Computed values

1. BaAuGa2Sn [I4mm]: r2SCAN average QTAIM charge of Ba 1.28 e, average QTAIM charge of Au -1.08 e, average QTAIM charge of Ga 0.10 e, average QTAIM charge of Sn -0.40 e
2. Sc6IrGa5 [Cmmm]: r2SCAN average QTAIM charge of Sc 1.45 e, average QTAIM charge of Ir -2.35 e, average QTAIM charge of Ga -1.27 e
3. CsBiHg2Br8 [P-1]: r²SCAN+rVV10 average QTAIM charge of Cs 0.87 e, average QTAIM charge of Bi 1.52 e, average QTAIM charge of Hg 0.73 e, average QTAIM charge of Br -0.48 e
4. Mg15In4Ga [P4/mmm]: r2SCAN average QTAIM charge of Mg 1.12 e, average QTAIM charge of In -3.35 e, average QTAIM charge of Ga -3.42 e